DFT results

| Compound | Space group | Method | Calculated lowest direct bandgap including spin-orbit interaction [eV] |
|---|---|---|---|
| SiTeI | C2/m | r2SCAN+rVV10 | 1.35 |